Within harmonic transition-state theory on rev-vdW-DF2, the reaction Rh(EtCp)(CO)2* → Rh(cyclo[C(CHCH3)CHCHCHCH])(CO)2* + H* on Rh(111) precovered with 1.3 (EtCp) per nm² (simulation cell of 1.57 nm² in the surface plane) (remark: this method missed its lab check on clean surfaces' barriers; may be too fast, as any rise to the separated fragments isn't counted) is found to have a log10 of the forward rate constant in s⁻¹ (200 °C) of 7.8, a log10 of the forward rate constant in s⁻¹ (300 °C) of 8.6, a log10 of the forward rate constant in s⁻¹ (400 °C) of 9.2 and a log10 of the reaction probability per collision from the gas (300 °C, if the layer doesn't block it) of 0.0.
the aqueous protolytic equilibrium [Co(C₂H₇O₇P₂)(H₂O)₄]²⁺ ⇄ [Co(C₂H₆O₇P₂)(H₂O)₄]⁺ + H⁺ (ligand, in any protonation state: 1-hydroxyethane-1,1-diphosphonate) was studied in PBE0-D3(BJ)/SMD//B3LYP-D4 with no outer waters and a literature proton hydration energy (remark: the same calculation in ωB97M-V/SMD missed its lab check; the method's mean absolute error on like measurements is 4.1 log units), where its pKa at 25 °C equals -7.4.
The rearranged defect that replaces one Zr with B in ZrSi2 (Cmcm) was studied in r2SCAN, where its relaxation volume (216-site supercell) equals -9.2 Å³, its distance from the defect atom to the nearest Si atom equals 2.07 Å and its Bader charge of the B defect atom equals -1.83 e.
An N atom (bonded to 2 C and Zr) of intact adsorbed Zr(NEtMe)4 on Mo(110) (clean surface) (areal coverage of 0.65 per square nanometer) was studied in RPBE ΔSCF on r2SCAN+rVV10 geometries (remark: not checked against measurements; the hole is probably overscreened in this small cell; a charge-transfer final state, so the main line may lie higher), where its core-level N 1s binding-energy shift (relative to N bonded to 2 C and Zr in gaseous Zr(NEtMe)4, after adding the adsorbate-free surface's work function) equals -0.13 eV.
A C atom (bonded to 3 H and C; one of 4 alike) of intact adsorbed Hf(NEtMe)4 on bare Cu(111) (coverage 0.67 per nm²) was studied in r2SCAN ΔSCF on r2SCAN+rVV10 geometries (remark: not checked against measurements; the hole is probably overscreened in this small cell; a charge-transfer final state, so the main line may lie higher), where its core-level C 1s binding-energy shift (relative to C bonded to 3 H and C in gaseous Hf(NEtMe)4, after adding the adsorbate-free surface's work function) equals 0.46 eV and its final-state (screening) part of the C 1s shift (relative to C bonded to 3 H and C in gaseous Hf(NEtMe)4, after adding the adsorbate-free surface's work function) equals -0.88 eV.
Within transition-state theory on HSE06-D3(BJ)//r2SCAN+rVV10, the reaction NH3(g) → NH2* + H* (dissociative adsorption; NH2 goes to the Ge atom and H to the Sn atom) at neighbouring atoms of two dimers in one row (bare Ge and bare Sn) on bare germanium (001) wafer surface, 2×1 reconstructed (2.56 nm² slab cell) (remark: r2SCAN+rVV10 missed its lab check on barriers) is found to have a log10 of the rate of crossing the barrier in s⁻¹ (from the gas at 1 Torr, per free site, 300 °C) of -1.8, a log10 of the rate of crossing the barrier in s⁻¹ (from the gas at 1 Torr, per free site, 400 °C) of -1.2, a log10 of the rate of crossing the barrier in s⁻¹ (from the gas at 1 Torr, per free site, 500 °C) of -0.8, a log10 of the rate constant of crossing the barrier in s⁻¹ (from the adsorbed state, 300 °C) of -0.9, a log10 of the rate constant of crossing the barrier in s⁻¹ (from the adsorbed state, 400 °C) of 1.1 and a log10 of the rate constant of crossing the barrier in s⁻¹ (from the adsorbed state, 500 °C) of 2.5.
Al(CH3)2 adsorbed on Al-terminated RuAl(100) precovered with 2.5 Me-amd per nm² (1.61 nm² cell, Me-amd: N,N'-dimethylacetamidinate) was studied in RPBE//rev-vdW-DF2 (remark: the same calculation in rev-vdW-DF2 missed its lab check on clean surfaces), where its formation energy (against Al(s), CH4(g) and H2(g)) equals 2.53 eV.
C substituting for Si at the coincidence interface of Si-terminated NiSi2(111) with Ti-terminated TiN(111) (one solute atom per 0.88 nm², matched at 7:12 surface cells, rotated by 10.9°, TiN strained by -2.8% and -2.8%) was studied in r2SCAN (remark: not checked against measurements; an idealized interface, with no sites tried inside the TiN; the conductor would break within itself first), where its free-surface segregation energy from its most stable form, off the lattice sites beside an empty Si site, in bulk NiSi2 (negative if bound) (solute on the TiN fracture surface) equals -2.74 eV.